Calculated properties

1. HfRh [P4/mmm, No. 123]: PBEsol formation energy from the elements -0.85 eV/atom; vs experimental value: HfRh (phase not stated): formation enthalpy -191.6 kJ/mol (standard enthalpy, calorimetry at 1400 K, high-temperature mixing calorimetry)
2. TlHBr2 [I4/mcm], +3% shear strain between [110] and [001]: GLLB-SC calculated minimum vertical band gap 4.636 eV